Simulation summary

Within PBEsol, Fr2NiH3F (space group Fmm2) is found to have an energy relative to the composition-weighted average of Fr2NiH4 and Fr2NiF4 in their I4/mmm forms of -20.44 meV/atom.
Fr2NiHF3 (space group Fmm2) was studied in HSE06, where its energy relative to the composition-weighted average of Fr2NiH4 and Fr2NiF4 in their I4/mmm forms equals -17.94 meV/atom.